First-principles data

SevenNet-l3i5 (machine-learned potential) gives a neutral vacancy on the O sublattice in a sheet of IrO2 (supercell size: 36 atoms, chemical potential limit: O-rich) an energy of formation of 3.61 eV.
SevenNet-0 (machine-learned potential) predicts that a neutral Al vacancy in AlTaN2O (space group Cc) (40-atom cell, from the pure elements) has an energy of formation of 9.47 eV.
DFT (PBEsol) predicts that a neutral O vacancy (3-fold site) in SnSiO4 (space group P-421m) (24-atom cell, from the pure elements) has an energy of formation of 4.31 eV.
WC predicts that a neutral Ar interstitial in GeSi9 (space group R3m) (40-atom cell, Ge-rich) (remark: doubtful: it includes the strain energy of another functional's geometry) has an energy of formation of 4.98 eV.